Calculated properties

compound & symmetry & system & theory & electron affinity [eV] \\
\hline
carbon & Fd-3m & (111) surface plane, 10.3 Å film, hydrogen-capped & r²SCAN & 0.4 \\